[r2SCAN+rVV10] ordered ScI1.5Cl0.5 in C2/m, #12: distance to the convex hull = 26 meV/atom, cohesive energy = 3.88 eV atom⁻¹, density = 4.47 g/cm3, formation energy with SOC = -1.516 eV atom⁻¹